PBE0 predicts that tetragonal ordered Sn<sub>0.5</sub>Si<sub>0.5</sub>C (space group P-4m2) (+2.4% biaxial strain in (001), no Poisson relaxation) has a calculated band gap of 2.93 eV.
In experiments on unstrained PdSn (B31, Pnma), the band gap is 0 eV (a metal, no gap). DFT (PBE) predicts that MnP-type PdSn (ε<sub>biax</sub> = +2% in the (100) plane) has a calculated band gap of 0.00 eV.
DFT (PBEsol) gives hexagonal Y<sub>2</sub>InGaSe<sub>6</sub> (space group P-6m2) (pressure: 2 GPa) a calculated band gap of 0.00 eV.
DFT (PBE) predicts that tetragonal ordered AlAs<sub>0.5</sub>P<sub>0.5</sub> (space group P-4m2) (ε = -1.5% along [110], all other strain components zero) has a calculated band gap of 1.18 eV.
rev-vdW-DF2 predicts that NaGaSSe (space group R3m) has a calculated band gap of 0.39 eV.
WC gives trigonal LaAl<sub>2</sub>Ga<sub>2</sub> (space group P-3m1) a calculated band gap of 0.00 eV.
optB88-vdW predicts that rhombohedral Sc<sub>2</sub>FeAl<sub>3</sub> (space group R-3m) (using the Lu<sub>2</sub>FeAl<sub>3</sub> cell parameters) has a calculated band gap of 0.00 eV.
Experiment gives Ta2O5 (phase not stated) a band gap of 4.0 eV (n-type). DFT (LDA) gives Ta2O5 (space group Cmmm) (+3% uniaxial strain along [001]) a calculated band gap of 1.88 eV.
rev-vdW-DF2 predicts that trigonal Ti<sub>2</sub>VCu<sub>3</sub> (space group P3m1) (pressure: 6 GPa) has a calculated band gap of 0.00 eV.
PBE0 gives PbSnSe2 (space group Pmm2) (remark: doubtful) a calculated band gap of 1.00 eV.
HSE06@PBE gives monoclinic Cs<sub>2</sub>N<sub>2</sub>O<sub>3</sub>S<sub>3</sub> (space group Pm) a calculated band gap of 2.18 eV.
DFT (PBE) gives orthorhombic RuWO<sub>5</sub> (space group Amm2) (ε<sub>biax</sub> = +1.5% in the (010) plane) a calculated band gap of 0.00 eV.